First-principles data

With r²SCAN, we obtain for Sc3Ni4 (R-3) a reflectance at 450 nm of 52 %, a reflectance at 550 nm of 53 %, a reflectance at 633 nm of 56 % and a reflectance at 650 nm of 57 %.